DFT results

| Crystal | Functional | Remark | Log10 of an upper bound on the high-pressure rate constant in s⁻¹ (200 °C) | Log10 of an upper bound on the high-pressure rate constant in s⁻¹ (300 °C) | Log10 of an upper bound on the high-pressure rate constant in s⁻¹ (400 °C) |
|---|---|---|---|---|---|
| gas-phase reaction WO2 → WO + O | a collision-limit estimate on CCSD(T)//PBE0-D3(BJ) | not checked against measurements; spin-orbit coupling is treated only roughly; a ground state's spin is unsure | -56.3 | -43.6 | -34.7 |